initially bare hexagonal La2O3(0001), after adsorbing 3.3 HF per nm², 1.20 nm² cell by r2SCAN+rVV10 (remark: a rebuilt layer, which a real surface needn't reach) => N_broken (back bonds, per cell) 21
initially unpassivated iridium (111) surface with oxygen adsorbed to an areal density of 5.2 atoms/nm², 0.76 nm² surface cell by r2SCAN+rVV10 => N_broken (back bonds, per cell) 0
initially bare diamond(100), with symmetric dimers (2×1), after adsorbing 7.9 HF per nm², 1.01 nm² surface cell by r2SCAN+rVV10 (remark: r2SCAN+rVV10's magnetism here may be an artefact) => N_broken (back bonds, per cell) 0
restructured form of adsorbate-free C54-TiSi₂(001) after adsorbing 5.1 Br per nm², 1.57 nm² surface cell by r2SCAN+rVV10 (remark: a rebuilt layer, which a real surface needn't reach) => N_broken (back bonds, per cell) 15
initially clean InP(110) after adsorption of 16.3 O atoms per nm², 1.47 nm² surface cell by r2SCAN+rVV10 (remark: a rebuilt layer, which a real surface needn't reach) => N_broken (back bonds, per cell) 22
(112̄0) face of 4H-SiC, initially bare, after uptake of 18.6 Cl per square nanometre, 1.07 nm² surface cell by r2SCAN+rVV10 (remark: a rebuilt layer, which a real surface needn't reach) => N_broken (back bonds, per cell) 15
initially bare W(110), after adsorbing 4.7 S per nm², 0.85 nm² cell by r2SCAN+rVV10 => N_broken (back bonds, per cell) 0
hydroxylated bixbyite Y2O3(111), with 3.1 bridging OH per nm², after replacing 1.0 OH per nm² by Br, 1.94 nm² cell by r2SCAN+rVV10 => N_broken (back bonds, per cell) 0